Calculated properties

1. cubic LiTmCu4 in F-43m: r2SCAN (remark: 4f moments left out) net moment 0.00 μB per atom
2. rhombohedral Si19Te8 in R3c: r2SCAN density 4.40 g/cm³, energy above competing phases 109 meV/atom, cohesive energy 3.91 eV/atom
3. orthorhombic TiNbB3 (131) in Cmcm: r2SCAN surface energy 3.14 J/m²
4. orthorhombic K2AgVS4 in Fddd: DD-r²SCANH with spin-orbit coupling excess of the least direct gap over the band gap by DD-r2SCANH 0.07 eV
5. PrIrP in I41md: r2SCAN shear modulus 49 GPa, Young's modulus 132 GPa
6. hexagonal BiTa7O19 in P-6c2, gold interstitial: the study of a defect (r²SCAN, against HSE06's band edges) defect's formation energy in mid-gap, under the growth that favours it 2.01 eV, mid-gap cost of interstitial Au from its element 2.01 eV
7. orthorhombic Hf2ZrP in Cmcm: RPBE adsorption energy of H by RPBE -1.054 eV
8. Cu2HgSiSe2S2 in C2: HSE06 theoretical least direct gap 1.21 eV, theoretical band gap with spin-orbit coupling 1.20 eV
9. cubic ordered GaSb0.125As0.875 (110) in F-43m: r2SCAN (remark: on the GaAs side of (110), C next to Ga, H to As and Ga) barrier to splitting adsorbed CH4 in r2SCAN 1.85 eV, barrier to splitting gaseous CH4 in r2SCAN 1.767 eV, transition-state energy for splitting CH4 in r2SCAN 1.77 eV
10. normal spinel magnesium indium oxide: r2SCAN energy of formation -2.14 eV per atom
11. cubic Ca2GeO4 (calcium orthogermanate) in Fd-3m: HSE06 net moment 0.00 μB per atom
12. Er2Ti2O7 in Fd-3m: a search for surface states (r²SCAN) (remark: 4f levels left out) theoretical reach of empty surface states into the gap 0.06 eV, theoretical reach of filled surface states into the gap 0.19 eV, theoretical part of the gap that surface states fill 0.26 eV
13. tetragonal NiRhP in P4/nmm: r2SCAN volume 11.8 Å³ per atom
14. tetragonal Ag4BiZn7In4Te16 in I-4: HSEsol volume 31.4 Å³ per atom
15. orthorhombic Cr7IrN16 in Amm2: r2SCAN bulk modulus 174 GPa
16. orthorhombic TmCuGa in Imm2: r2SCAN bulk modulus 94 GPa
17. triclinic Ba24Zr5VO36 in P-1: r2SCAN shear modulus 39 GPa, Young's modulus 101 GPa
18. hexagonal NaGaSiO4 in P63: r2SCAN net moment 0.00 μB per atom
19. orthorhombic Pd2B in Pnnm, chromium dissolved at low concentration: r2SCAN heat of solution of Cr on Pd's site 0.69 eV, heat of solution of Cr on Pd's site at saturation 1.35 eV, change of volume by one atom of Cr on Pd's site 1.0 Å³, binding energy of Cr on Pd's site with a vacancy 0.27 eV
20. Sn2Si2O7 in P-1: HSE06 theoretical least direct gap 4.07 eV
21. monoclinic ordered Si2Te0.5S0.5 in P2/c, non-spin-polarized: r²SCAN+rVV10 volume 23.5 Å³ per atom
22. hexagonal Zr4Ti3 (10-11) in P63/m: r2SCAN surface energy 1.97 J/m²
23. monoclinic Rb2Ti2O5 (rubidium dititanate) in C2/m: HSE06 theoretical band gap 5.15 eV
24. Zn8PtSc15O32 in C2/m: HSE06 theoretical band gap 2.45 eV
25. orthorhombic Ta2PdSe5 in Cmcm: r²SCAN+rVV10 volume 23.0 Å³ per atom
26. tetragonal FeSn4 in P4/mmm: r2SCAN bulk modulus 60 GPa
27. rhombohedral CaBi2Te4 in R-3m: HSE06+D3 volume 32.2 Å³ per atom
28. cuprostibite (dicopper antimonide), (001) facet: r2SCAN work function 4.57 eV
29. tetragonal Nb2W3 in I4/mmm: r2SCAN volume 16.6 Å³ per atom
30. rhombohedral Y5Zr3N8 in R-3m, arsenic interstitial: r2SCAN change of the cell's net moment with one As atom added 0.00 μB
31. CdTi2O5 in Cmcm: r2SCAN density 4.82 g/cm³, energy above competing phases 50 meV/atom, cohesive energy 5.86 eV/atom
32. tetragonal CdBe4Te5 (1110) in I-4m2: band alignment in G0W0 (on r²SCAN's bands) ionisation energy by G0W0 6.10 eV, electron affinity by G0W0 at the most stable face 3.18 eV